DFT results

At the AM05 level, NbTiGe2Si2 in F222 shows a N(E) within ~0.2 eV of EF of 0.276 states/eV per atom.
According to MACE-MPA-0 (machine-learned potential), NbZrN2 in P4/mmm has a volume per atom of 12 Å3/atom.
At the WC level, LaH2F in P6/mmm shows a volume per atom of 17 Å3/atom.
According to GFN1-xTB (tight binding), fluorite-type NiSi2 ([001], [110] shear strain component = +0.75%) (remark: without LO-TO splitting) has a highest phonon wavenumber at q = 0 (without LO–TO splitting) of 189 cm-1.
According to GGA-PBEsol, a nanosheet of ReMoSe4 has a N(E) within ~0.2 eV of EF of 0.472 states/eV per atom.
At the WC level, Hf2N2O in P21/m (remark: doubtful: it includes the strain energy of another functional's geometry) shows a relative energy E_rel (reference: C2/c structure) of 18.62 meV per atom.
At the MACE-MPA-0 (machine-learned potential) level, Ti2TaNbO8 in Pnc2 shows a volume per atom of 11 Å3/atom.
As measured, SiO2 (phase not stated) has a band gap of 9.2 eV. According to GGA-PBEsol, orthorhombic tridymite (SiO2) in C2221 has a calculated band gap Eg of 5.5 eV.
According to rev-vdW-DF2, GeSi3C3Sn in P3m1 ((0001) biaxial strain, ε = +2%) has a volume per atom of 15 Å3/atom.
At the PET-MAD-S 1.6 (machine-learned potential) level, Ga3InAs2Sb2 in R3m shows a volume per atom of 27 Å3/atom.
At the GGA-PBEsol level, PbZrO3 in Amm2 (+1.5% uniaxial strain along [010]) shows a largest Pb–ligand distance in the first coordination shell of 2.646 Å and an avg. transverse strain εT of -0.496 %.
According to GGA-PBE, VCrF6Cl2 in Fm-3m has a D_calc of 3.703 g/cm^3, a mean nearest-neighbour distance of 2.132 Å, a unit-cell parameter a of 8.022 Å and an average distance from the Cr site to its 6 nearest neighbors of 2.072 Å.
At the MACE-MPA-0 (machine-learned potential) level, ordered Ta0.5Nb0.5B in R-3m shows a polycrystalline shear modulus in the Voigt-Reuss-Hill approximation of 191.7 GPa, an aggregate Young's modulus Y (VRH) of 470.8 GPa, a single-crystal elastic constant C11 of 526.5 GPa, a single-crystal elastic constant C12 of 142.6 GPa, a single-crystal elastic constant C13 of 193.8 GPa and a single-crystal elastic constant C33 of 482.2 GPa.
According to PET-OMat-S (machine-learned potential), ordered InAs0.2Sb0.8 in R3m (remark: without LO-TO splitting) has a highest phonon wavenumber at q = 0 (without LO–TO splitting) of 194 cm-1.
According to LDA, ordered In0.5Ga0.5Te in R3m has a ΔEf of -0.3 eV atom⁻¹.
At the GGA-PBE level, ordered Ge0.25Si0.75 in Cm (uniaxial strain ∥ [100]: +1.5%) shows an electron band mass of 0.28 m0.
At the GGA-PBE level, ordered NbAs0.25P0.75 in C2 (uniaxial strain ∥ [010]: -1.2%) shows a largest P–ligand distance in the first coordination shell of 2.579 Å and an avg. transverse strain εT of 0.308 %.
At the GGA-PBE level, AlGa5N4P2 in P3m1 ((0001) biaxial strain, ε = -1.5%) shows a strain perpendicular to the (0001) plane of 0.794 %.
According to MACE-MPA-0 (machine-learned potential), PtCu4Co3 in P3m1 has a volume per atom of 12 Å3/atom.
According to vdW-DF, SnHgN2 in P-6m2 has a volume per atom of 19 Å3/atom.
At the LDA level, ordered Mg0.75Zn0.25Se in P3m1 shows a bulk modulus B of 55 GPa.
According to MACE-MPA-0 (machine-learned potential), CSi2O6 in C222 (remark: without LO-TO splitting) has a highest phonon wavenumber at q = 0 (without LO–TO splitting) of 1206 cm-1.
According to GGA-PBE, a nanosheet of ordered Mo0.5W0.5S2 has an ionization potential of 5.8 eV.
At the SCAN level, InCuO in C2/c (remark: doubtful: it includes the strain energy of another functional's geometry) shows a ΔEf of -0.6 eV atom⁻¹.